Compound & Symmetry & Functional & net magnetization [μB per atom] \\
\hline
TaWN$_2$ & Pmmn, No. 59 & r2SCAN & 0.00 \\
BeInAlTe$_4$ & I$\bar{4}$, No. 82 & r2SCAN & 0.00 \\
Ta$_2$OsIr & I4/mmm, No. 139 & r2SCAN & 0.00 \\
G-phase Mn$_6$Ni$_{16}$Ge$_7$ & - & r2SCAN & 0.00 \\
α-silver difluoride & Pbca, No. 61 & r2SCAN & 0.00 \\
Cu$_4$Mn$_5$F$_{18}$ & C2, No. 5 & r2SCAN & 0.19 \\
BaSrFe$_2$O$_6$ & R$\bar{3}$m, No. 166 & r2SCAN & 0.30 \\
Cs$_4$Sr(O$_2$)$_3$ & P$\bar{6}$m2, No. 187 & r2SCAN & 0.00 \\
U(OH)$_3$Cl & R3m, No. 160 & r²SCAN+rVV10 & 0.25 \\
SbAsTe$_2$I$_2$ & C2/m, No. 12 & r²SCAN+rVV10 & 0.00 \\
Cs$_2$ZnPdCl$_6$ & Fm$\bar{3}$m, No. 225 & r2SCAN & 0.00 \\
Lu$_2$O$_2$Te & P$\bar{3}$m1, No. 164 & r2SCAN & 0.00 \\